Calculated properties

Within r2SCAN, decohesion at a (110) layer of interstitial hydrogen atoms in InP [No. 216] (8.11 H nm⁻² = 2 H per 2D primitive cell, cell charge q = 0, layer spacing d = 2.09 Å at the cut, both sides (In + P)-terminated) (remark: the guests' form in the crystal is probably only metastable) is found to have an unrelaxed E_sep (opening δ = 0.25 Å) of 0.143 J m⁻², an unrelaxed E_sep (opening δ = 0.45 Å) of 0.380 J m⁻², an unrelaxed E_sep (opening δ = 0.65 Å) of 0.655 J m⁻², an unrelaxed E_sep (opening δ = 0.9 Å) of 0.993 J m⁻², an unrelaxed E_sep (opening δ = 1.4 Å) of 1.527 J m⁻² and an unrelaxed E_sep (opening δ = 2.2 Å) of 1.956 J m⁻².
Within r2SCAN + defect scattering theory, off-center Cl on Ni's site in NiSi2 [Fm-3m] (remark: not checked against measurements; the real crystal may never be dilute in its defects) is found to have a Δρ0/c in the dilute limit of 42.1 μΩ cm per at.%.
Within HSE06 on r2SCAN geometries, a Ga atom (bonded to 5 O; 2.54 Å from the defect) at an O vacancy holding two H (charge +2; as one H on metal and a hydroxyl; the missing O was bonded to 1 Ga and 3 Zn; nearest metals Ga at 1.7 Å, Zn at 2.1 Å, Zn at 2.2 Å, Zn at 2.7 Å and Ga at 3.0 Å) in amorphous oxide with a metal composition of In:Ga:Zn = 1:3:2 (remark: such values missed their lab check; a learned potential made the glass; includes a lasting rearrangement of the glass) is found to have a ⁷¹Ga QCC (C_Q) of 19.6 MHz.
Within CCSD(T)//PBE0-D3(BJ), the gas-phase reaction Ta(NEt)(OEt)3 → Ta(NEt)(OEt)2 + OEt (remark: not checked against measurements) is found to have a bond dissociation enthalpy at 298 K of 479.8 kJ mol⁻¹.